| formula | case | functional | remark | result |
|---|---|---|---|---|
| OH-terminated MgO(111) (initial bridging hydroxyl density 13.1 nm⁻²) with 6.6 OH/nm² exchanged for Br | surface area of 0.92 nm² per cell | HSE06//r2SCAN+rVV10 | a rebuilt layer, which a real surface needn't reach | valence band maximum of the slab's upper half relative to vacuum -7.99 eV |
| HF-adsorbed anatase TiO2(001) (7.0 HF/nm², initially bare) | surface area of 1.28 nm² per cell | r2SCAN+rVV10 | a rebuilt layer, which a real surface needn't reach; the starting surface has a lower form | valence band maximum of the slab's upper half relative to vacuum -7.61 eV; local LUMO energy in the slab's upper half (vacuum level as zero) -4.87 eV |
| Si(100)-(2×1), with one Br on each dimer atom, after replacing 5.1 Br per nm² by F | 1.18 nm² cell | HSE06//r2SCAN+rVV10 | r2SCAN+rVV10 missed its lab check on level shifts | valence band maximum of the slab's upper half relative to vacuum -6.81 eV; local LUMO energy in the slab's upper half (vacuum level as zero) -5.12 eV |
| bixbyite Y2O3(111), initially bare, in which S has replaced 9.3 O nm⁻² | surface area of 1.94 nm² per cell | r2SCAN+rVV10 | a rebuilt layer, which a real surface needn't reach | valence band maximum of the slab's upper half relative to vacuum -6.12 eV; local LUMO energy in the slab's upper half (vacuum level as zero) -3.29 eV |
| AlN(10-10) + 8.6 F/nm² (adsorbed on the bare surface) | surface area of 0.93 nm² per cell | r2SCAN+rVV10 | a rebuilt layer, which a real surface needn't reach | valence band maximum of the slab's upper half relative to vacuum -9.44 eV; local LUMO energy in the slab's upper half (vacuum level as zero) -4.20 eV |
| initially bare tetragonal SrTiO3(001), TiO2-ended, after adsorbing 9.9 HCl per nm² | 1.21 nm² cell | r2SCAN+rVV10 | a rebuilt layer, which a real surface needn't reach | valence band maximum of the slab's upper half relative to vacuum -7.94 eV; local LUMO energy in the slab's upper half (vacuum level as zero) -5.67 eV |
| Si3N4(10-10) (β phase, clean surface + 2.3 adsorbed HBr per nm²) | surface area of 1.32 nm² per cell | HSE06//r2SCAN+rVV10 | a rebuilt layer, which a real surface needn't reach | valence band maximum of the slab's upper half relative to vacuum -6.20 eV; local LUMO energy in the slab's upper half (vacuum level as zero) -2.36 eV |
| InP(110) + 4.1 I/nm² (adsorbed on the bare surface) | surface area of 1.47 nm² per cell | r2SCAN+rVV10 | a rebuilt layer, which a real surface needn't reach; this method missed its lab check on level shifts | valence band maximum of the slab's upper half relative to vacuum -5.73 eV; local LUMO energy in the slab's upper half (vacuum level as zero) -4.78 eV |